PBE+D3(BJ) gives a two-dimensional structure of ReSTe [No. 160] (2-layer slab) (remark: doubtful) a work function of 4.59 eV.
PBE predicts that W5Mo (010) [No. 65] (13.5 Å thick film) has a work function of 4.85 eV.